| compound | symmetry | case | method | remark | electron work function [eV] |
|---|---|---|---|---|---|
| CoGe2 | C2/m | (100) surface, 3.6 Å film | PBEsol | - | 4.1 |
| La3Pt3P2 | Cmcm, no. 63 | (110)-oriented surface, 7.8 Å film | PBEsol | - | 3.8 |
| AuAg5 | P-62m | (10-10) surface, 17.1 Å film | HSE06 | - | 4.1 |
| Zr2MoN3 | C2/m | (100) surface, 17.1 Å film | PBEsol | - | 3.7 |
| Y2Pt4InAl | - | thin (10-10)-oriented layer, about 8 Å thick, with Ni for the outermost Pt | r2SCAN | - | 3.5 |
| Zr2TaSnSe8 | Pm, no. 6 | two-dimensional structure, 1 layer | rVV10 | - | 5.6 |
| Nb2C | P-3m1 | (10-10) surface, 5.4 Å film | LDA | - | 3.7 |
| LaPdAg2In4 | R-3m, no. 166 | (10-10)-oriented surface, 4.0 Å film | r²SCAN+SOC | - | 3.9 |
| WCoPt2 | I4/mmm, no. 139 | (100)-oriented surface, 5.7 Å film | HSE06 | - | 5.2 |
| MoRh2Zn | P4/mmm | (110) surface, 3.9 Å film | r²SCAN+rVV10 | - | 4.7 |
| Zr2PtGe | P21/m | (010) surface, 7.8 Å film | vdW-DF3-opt1 | - | 4.0 |
| YGeS | P4/nmm | (101) surface, 13.7 Å film | r2SCAN | - | 4.2 |
| WSTe | - | Bi substituting for Te in a sheet, 1 in 12 | PBEsol | doubtful | 4.8 |
| Mg4In5Ga | P-1, no. 2 | (001)-oriented surface, 13.5 Å film | HSE06 | - | 3.8 |
| NiAg8 | I4/mmm | (110) surface, 18.0 Å film | LDA | - | 4.6 |
| Sc3TiIr4 | P4/mmm, no. 123 | (110)-oriented surface, 6.6 Å film | r2SCAN | - | 4.3 |
| Au5Cu | P4/mmm | (110) surface, 8.1 Å film | PBEsol | - | 5.1 |
| Zr2TaGe2 | P4/mbm | (100) surface, 10.4 Å film | PBEsol | - | 3.9 |
| WReSe2S2 | - | sheet | PBEsol | doubtful | 4.2 |
| Pd2Se3 | Pbcn | (010) surface, 9.8 Å film | HSEsol | - | 5.7 |
| PtPdIn | C2/m, no. 12 | (010)-oriented surface, 8.2 Å film | PBEsol | - | 4.7 |
| Ca4Pt3Ag | R-3m | (10-10) surface, 5.7 Å film | HSE06 | doubtful: the cells may differ in a second way, such as a distortion that only some of them made, so their differences needn't come from the stated change | 2.8 |
| Pt5Ag | Cmmm | (100) surface, 7.9 Å film | BEEF-vdW | - | 5.5 |
| ZnSn2Bi | R3m, no. 160 | (11-20)-oriented surface, 4.4 Å film | LDA | doubtful | 4.4 |
| Hf2GaN | P63/mmc | (10-10) surface, 13.8 Å film | HSE06 | - | 4.0 |
| Ag2NiGaF8 | Cmmm | (010) surface, 3.7 Å film | PBEsol | - | 7.1 |
| MgAg8Sn2 | C2/m, no. 12 | (110)-oriented surface, 11.8 Å film | HSE06 | - | 4.2 |
| BaZnIn3 | I4mm, no. 107 | (100)-oriented surface, 7.1 Å film | HSE06 | - | 3.6 |
| CaCuSn | P4/nmm, no. 129 | (100)-oriented surface, 6.7 Å film | r2SCAN | - | 3.6 |
| BaY4In5 | P4/mmm | (110) surface, 8.0 Å film | HSE06 | - | 3.5 |
| AgIn8 | I4/mmm, no. 139 | (100)-oriented surface, 9.8 Å film | r2SCAN | - | 4.0 |
| Hf3Fe2Cu | P4/mmm, no. 123 | (110)-oriented surface, 4.4 Å film | r2SCAN | - | 3.9 |